Calculated properties

| compound | space group | case | measured | method | remark | result |
|---|---|---|---|---|---|---|
| CaGeF6 | R-3, No. 148 | - | - | r2SCAN+rVV10 | - | volume 13 Å³/atom |
| Sr16Sc7CrW8O48 | P-1 | - | - | r2SCAN+U | the magnetic order is undecided | magnetic moment 0.1 μB/atom |
| Zr2Ti3Os | R-3m, No. 166 | - | - | DFT (r2SCAN) | - | density 7.81 g/cm³; energy above competing phases -5 meV/atom; cohesive energy 5.89 eV/atom; states at Fermi level 1.07 per eV per atom |
| YAgSn | P-62m, No. 189 | - | - | DFT (r2SCAN) | - | volume 24 Å³/atom |
| YZr2Sn | P4/mmm, No. 123 | - | - | DFT (r2SCAN) | - | magnetic moment 0.0 μB/atom |
| Y6In3O2(001) surface | I4/mmm, No. 139 | - | - | DFT (r2SCAN) | on (001), next to In and Y, at a higher saddle than the lowest, with the bond at 1.29 Å | transition-state energy for splitting N2 in r2SCAN 0.347 eV |
| Pb2Bi2Te5 | P-3m1, No. 164 | - | Pb2Bi2Te5 (Pb2Bi2Se5 type, P-3m1): density 8.1 g/cm³ (film, from lattice parameters, electron diffraction) | vdW-DF3-opt2 | - | density 7.86 g/cm³; energy above competing phases 5 meV/atom |
| ordered Cd0.25Zn0.75GeN2 | P1, No. 1 | - | - | r2SCAN+rVV10 | - | magnetic moment 0.0 μB/atom |
| scheelite SrWO4 | - | - | - | r2SCAN+rVV10 | - | shear modulus 37 GPa; Young's modulus 96 GPa |
| Y5W2O12 | C2/m, No. 12 | neutral vacancy on the O sublattice | - | DFT (r2SCAN) | - | change of the net moment by a vacancy 0.00 μB |
| ordered CaZr0.25Ti0.75GeO5 | P-1, No. 2 | Sb incorporated on the Ti sublattice | - | the study of a defect in HSE06 (with r2SCAN's lattice and size correction) | - | defect's donor level by HSE06, below the conduction-band bottom 0.62 eV; defect's acceptor level by HSE06, above the valence-band top 4.53 eV; defect's deepest level by HSE06, from the nearer band edge 0.62 eV |
| La2Sb3O9H3 | Pnma, No. 62 | - | - | DD-RSH-CAM with spin-orbit coupling | - | computed band gap 4.8 eV |